With SevenNet-0 (machine-learned potential), we obtain for SnGe4CSi2 (P1) an atomic volume of 20.3 Å³/atom.
Calculations on Mg2La2N2SO (Pm) with MACE-MPA-0 (machine-learned potential) yield an atomic volume of 18.9 Å³/atom.
With DFT-HSE06, we obtain for Zr2WSi2 (P4/mbm) an atomic volume of 16.9 Å³/atom.
Calculations on Pd2Bi (P-62m) with PET-MAD-S 1.6 (machine-learned potential) yield an atomic volume of 18.8 Å³/atom.